the reaction cyclo[CH2CH2CH2CH2CH2CH2CH2CH]* → cyclo[CH2CH2CH2CH2CH2CH2CHCH]* + H* on Rh(211) by rev-vdW-DF2 -> C-H distance in the transition state (breaking bond) 1.41 Å, magnitude of the transition state's imaginary frequency (rigid slab) 525 cm-1, net Bader charge on the adsorbate in the transition state -0.03 e, zero-point correction to the forward barrier -0.14 eV